* a-InGaZnO4, Zn atom (bonded to 5 O; 3.95 Å from the defect) at an O vacancy holding one H (charge -1; as H on metal; the missing O was bonded to 1 In, 1 Ga and 2 Zn; nearest metals Ga at 1.7 Å, Zn at 2.0 Å, Zn at 2.4 Å, In at 3.1 Å and Ga at 3.2 Å): LAK on r²SCAN geometries (remark: such values missed their lab check; a learned potential made the glass; it may ionize in a larger cell; metals trap two of the electrons, and in HSE06 such forms are almost never as stable as charge +1) C_Q (e²qQ/h) of ⁶⁷Zn 15.9 MHz
* amorphous In-Zn oxide (In:Zn = 1:2), Zn atom (bonded to 4 O; 3.30 Å from the defect) at interstitial H (charge -1; as a hydroxyl; nearest metals Zn at 2.5 Å, Zn at 2.5 Å, In at 2.5 Å, Zn at 2.6 Å and Zn at 2.8 Å): DFT-r2SCAN (remark: such values missed their lab check; a learned potential made the glass; metals trap two of the electrons, and in HSE06 such forms are almost never as stable as charge +1) C_Q (e²qQ/h) of ⁶⁷Zn -7.5 MHz, asymmetry parameter of the nuclear quadrupole interaction 0.45
* amorphous In-Ga-Zn-O (In:Ga:Zn = 1:3:6), Zn atom (bonded to 3 O; to 4 O without the defect; 1.36 Å from the defect) at an O vacancy holding one H (charge -1; as H on metal; the missing O was bonded to 1 Ga and 3 Zn; nearest metals Zn at 1.4 Å, Zn at 1.4 Å, Zn at 1.6 Å, Zn at 3.4 Å and Zn at 3.4 Å): DFT-r2SCAN (remark: such values missed their lab check; a learned potential made the glass; metals trap two of the electrons, and in HSE06 such forms are almost never as stable as charge +1) C_Q (e²qQ/h) of ⁶⁷Zn 13.3 MHz, asymmetry parameter of the nuclear quadrupole interaction 0.70
* amorphous In-Ga-Zn-O (In:Ga:Zn = 1:3:2), Zn atom (bonded to 4 O; 3.25 Å from the defect) at an O vacancy holding one H (charge +1; as H on metal; the missing O was bonded to 1 In, 1 Ga and 1 Zn; nearest metals Zn at 1.8 Å, In at 2.2 Å, Ga at 2.7 Å, Zn at 3.3 Å and Zn at 3.7 Å): DFT-r2SCAN (remark: such values missed their lab check; a learned potential made the glass) C_Q (e²qQ/h) of ⁶⁷Zn 15.1 MHz, asymmetry parameter of the nuclear quadrupole interaction 0.07
* amorphous In-Ga-Zn-O (In:Ga:Zn = 3:1:2), Zn atom (bonded to 5 O; 2.29 Å from the defect) at interstitial H (charge +1; as a hydroxyl; nearest metals Zn at 2.3 Å, Zn at 2.3 Å, Zn at 2.5 Å, In at 2.6 Å and In at 2.7 Å): DFT-r2SCAN (remark: such values missed their lab check; a learned potential made the glass) C_Q (e²qQ/h) of ⁶⁷Zn -13.5 MHz, asymmetry parameter of the nuclear quadrupole interaction 0.70
* amorphous In-Ga-Zn oxide (In:Ga:Zn = 1:1:2), Zn atom (bonded to 4 O; 2.59 Å from the defect) (the lower in coupling of 2 such) at interstitial H (charge -1; as a hydroxyl; nearest metals Zn at 2.6 Å, Zn at 2.6 Å, Ga at 2.6 Å, Ga at 2.6 Å and In at 2.9 Å): DFT-r2SCAN (remark: such values missed their lab check; a learned potential made the glass; metals trap two of the electrons, and in HSE06 such forms are almost never as stable as charge +1; includes a lasting rearrangement of the glass; the sign means little, as η is near 1) C_Q (e²qQ/h) of ⁶⁷Zn -23.4 MHz, asymmetry parameter of the nuclear quadrupole interaction 0.96
* amorphous In-Ga-Zn-O (In:Ga:Zn = 1:1:4), Zn atom (bonded to 4 O; 3.39 Å from the defect) at interstitial H (charge +1; as a hydroxyl; nearest metals Zn at 2.3 Å, Zn at 2.4 Å, Zn at 2.5 Å, Zn at 2.6 Å and In at 2.7 Å): DFT-r2SCAN (remark: such values missed their lab check; a learned potential made the glass) C_Q (e²qQ/h) of ⁶⁷Zn 19.4 MHz, asymmetry parameter of the nuclear quadrupole interaction 0.45
* amorphous oxide of In and Zn in the atomic ratio 1:1, Zn atom (bonded to 4 O at 1.92 to 1.98 Å), non-defective cell, melt-quench realization 2: HSE06 on r²SCAN geometries (remark: such values missed their lab check; a learned potential made the glass) C_Q (e²qQ/h) of ⁶⁷Zn 18.8 MHz
* amorphous oxide of In and Zn in the atomic ratio 1:3, Zn atom (bonded to 4 O and 1 H; to 5 O without the defect; 1.82 Å from the defect) at an O vacancy holding one H (charge +1; as H on metal; the missing O was bonded to 2 In and 2 Zn; nearest metals Zn at 1.8 Å, Zn at 2.3 Å, In at 2.5 Å, In at 2.6 Å and Zn at 2.8 Å): DFT-r2SCAN (remark: such values missed their lab check; a learned potential made the glass) C_Q (e²qQ/h) of ⁶⁷Zn 13.9 MHz, asymmetry parameter of the nuclear quadrupole interaction 0.51
* amorphous In-Ga-Zn-O (In:Ga:Zn = 5:1:6), Zn atom (with a share of the trapped electrons; neighbours O at 1.93, 2.03 and 2.08 Å; nearest metal In at 2.59 Å; 4.19 Å from the defect) at interstitial H (charge -1; as a hydroxyl; nearest metals In at 2.6 Å, Zn at 2.6 Å, In at 2.7 Å, Zn at 2.7 Å and In at 2.8 Å): LAK on r²SCAN geometries (remark: such values missed their lab check; a learned potential made the glass; the structure isn't a minimum in HSE06; it may ionize in a larger cell; metals trap two of the electrons, and in HSE06 such forms are almost never as stable as charge +1) C_Q (e²qQ/h) of ⁶⁷Zn 13.4 MHz, asymmetry parameter of the nuclear quadrupole interaction 0.79
* amorphous Ga-Zn oxide (Ga:Zn = 1:2), Zn atom (bonded to 4 O; 3.96 Å from the defect) at interstitial H (charge -1; as a hydroxyl; nearest metals Zn at 2.5 Å, Zn at 2.7 Å, Zn at 2.8 Å, Ga at 2.9 Å and Ga at 3.0 Å): LAK on r²SCAN geometries (remark: such values missed their lab check; a learned potential made the glass; it may ionize in a larger cell; metals trap two of the electrons, and in HSE06 such forms are almost never as stable as charge +1) C_Q (e²qQ/h) of ⁶⁷Zn 19.2 MHz
* amorphous oxide of Ga and Zn in the atomic ratio 1:5, Zn atom (bonded to 4 O; to 3 O without the defect; 2.52 Å from the defect) at interstitial H (charge -1; as a hydroxyl; nearest metals Zn at 2.3 Å, Zn at 2.4 Å, Ga at 2.5 Å, Zn at 2.5 Å and Zn at 2.6 Å): LAK on r²SCAN geometries (remark: such values missed their lab check; a learned potential made the glass; it may ionize in a larger cell; metals trap two of the electrons, and in HSE06 such forms are almost never as stable as charge +1; includes a lasting rearrangement of the glass; the sign means little, as η is near 1) C_Q (e²qQ/h) of ⁶⁷Zn 28.6 MHz